First-principles data

[Ir(NH3)(H2O)5]³⁺ in aqueous solution, octahedrally coordinated, singlet spin state by B3LYP-D4/C-PCM with no outer waters -> bond length d(Ir–N_ammonia) 2.052 Å, length of the shortest Ir–OH₂ bond 2.064 Å, longest Ir–O(H2O) bond 2.105 Å